Computed values

* zinc-blende GaAs in F-43m, Ga on As's site next to interstitial Li, charge -1, atom: Li with 7 Ga at 2.43 to 2.94 Å and 3 As at 2.56 Å, part of the defect: HSE06 ΔSCF on r2SCAN geometries (remark: such values missed their lab check, which had only other elements; one k-point can split like atoms by about 0.3 eV) Li 1s XPS chemical shift vs. Li on the Ga site (q = -2) 2.21 eV